Simulation summary

tetragonal Cu₃Zn₃In (P4/nmm, tetragonal); r2SCAN; mass density: 8.28 g/cm3; energy relative to competing phases: 28 meV/atom; crystal binding energy relative to isolated atoms: 2.72 eV/atom; DOS at EF: 0.24 per eV per atom
orthorhombic CuFeRh₂O₅ (Cmc2₁, orthorhombic); r2SCAN+U; V/N: 11.2 Å³ per atom
In2WN4 (Cmcm); PET-MAD, harmonic, on a structure that the potential relaxed and DFT didn't; MLIP-predicted lowest ω_opt(Γ) (< 0 if imaginary): 57 cm^-1; MLIP highest zone-center phonon frequency without the non-analytical correction: 947 cm^-1; lowest phonon frequency at cell-doubling wavevectors from a machine-learning potential (negative if imaginary): 50 cm^-1; wavenumber of the largest imaginary mode from a machine-learned force field (written as negative, 0 if absent): 0 cm^-1; highest phonon frequency from a machine-learned interatomic potential: 953 cm^-1; average vibrational frequency calculated with a machine-learned force field: 365 cm^-1
orthorhombic Sc₂Zr (Cmcm, orthorhombic); r2SCAN; V/N: 24.2 Å³ per atom
hexagonal lanthanum fluoride (P6₃/mmc, hexagonal); a fit to the RPA's screening (on r2SCAN's bands); range-separation parameter of the model dielectric function: 1.48 Å⁻¹
cubic Hf₃ReOs₃Ir₉ (Fm-3m, cubic); r2SCAN; formation enthalpy: -0.55 eV/atom
GaNbO3 (Pc); PET-MAD, harmonic, on a structure that the potential relaxed and DFT didn't; MLIP-predicted lowest ω_opt(Γ) (< 0 if imaginary): 24 cm^-1; MLIP highest zone-center phonon frequency without the non-analytical correction: 769 cm^-1; lowest phonon frequency at cell-doubling wavevectors from a machine-learning potential (negative if imaginary): 11 cm^-1; wavenumber of the largest imaginary mode from a machine-learned force field (written as negative, 0 if absent): 0 cm^-1; highest phonon frequency from a machine-learned interatomic potential: 769 cm^-1; average vibrational frequency calculated with a machine-learned force field: 336 cm^-1
CuCo2O3 (R3m); r2SCAN+U; mass density: 6.02 g/cm3; energy relative to competing phases: 68 meV/atom
Mn3CoSb5 (C2221); r2SCAN+rVV10; net magnetization: 1.27 μB per atom
triclinic Na₄Cd₂SnSiS₈ (P1, triclinic); r2SCAN+rVV10; formation enthalpy: -1.00 eV/atom
trigonal HfNiAs₂ (P-3m1, trigonal); r2SCAN+rVV10; mass density: 9.70 g/cm3; energy relative to competing phases: 47 meV/atom; crystal binding energy relative to isolated atoms: 5.15 eV/atom; DOS at EF: 0.51 per eV per atom
trigonal GaSnO₂ (P-3, trigonal); r2SCAN+rVV10; net magnetization: 0.02 μB per atom
Bi2Po2Te (R-3m), temperature: 300, doping: 20; a constant relaxation time in r2SCAN with spin-orbit coupling; n-type Seebeck coefficient S (CRTA, n = 10²⁰ cm⁻³, T = 300 K): -93 μV K⁻¹; S (p-type, 10²⁰ cm⁻³, 300 K, constant τ): 115 μV K⁻¹
monoclinic HgBe₃O₄ (Cm, monoclinic); r2SCAN+rVV10; mass density: 6.34 g/cm3; energy relative to competing phases: 54 meV/atom; crystal binding energy relative to isolated atoms: 5.30 eV/atom
cubic Nb₃Ni (Pm-3n, cubic); r2SCAN; logarithmic average phonon frequency ω_log in r2SCAN: 16.2 meV; defect-free London length λL with the r2SCAN functional: 85 nm; intrinsic coherence length ξ0 from r²SCAN: 19 nm; superconducting gap variation over the Fermi surface (r2SCAN): 37 %; λep⟨(ħω)²⟩ with the r²SCAN functional: 291 meV²
FeAlRh2O6 (P-6m2); r2SCAN+U; FM stabilisation energy against the most favourable competing order: -303 meV per magnetic atom